First-principles data

| Crystal | System | Functional | Remark | IR intensity per cell from the dynamic dipole normal to the surface [km/mol] |
|---|---|---|---|---|
| a-InGaZnO4 terminated by OH at an areal density of 6.9 nm⁻² | band of the O-H stretch of hydrogen-bonded OH bonded to Ga and In (the lower in wavenumber of 2 such; one mode per cell) at the reacting site before the step O-SiH2(NEt2)* + H2O → O-SiH2(OH)* + HNEt2 (earlier: SiH2(NEt2)2 binds at O-H and loses NEt2 as HNEt2), lateral cell size 1.2 nm² | rev-vdW-DF2 | not checked against measurements; one small patch, and a learned potential made the glass | 240 |